DFT results

DFT-PBE run on (11-20)-oriented ordered In0.5Ga0.5As0.5P0.5 surface in P3m1, #156, film thickness 4.1 Å finished: average nearest-neighbor distance = 2.403 Å, film thickness t from the outermost nuclear positions = 2.551 Å, shortest interatomic distance = 2.334 Å
DFT (LDA) run on (100)-oriented ordered Ta0.5Nb0.5As0.5P0.5 surface in Imm2, #44, film thickness 6.7 Å finished: average nearest-neighbor distance = 2.462 Å, film thickness t from the outermost nuclear positions = 5.255 Å, shortest interatomic distance = 2.362 Å